With DFT-r2SCAN, we obtain for MgTi₂Ag₂ (I4/mmm) a bulk modulus B of 96 GPa.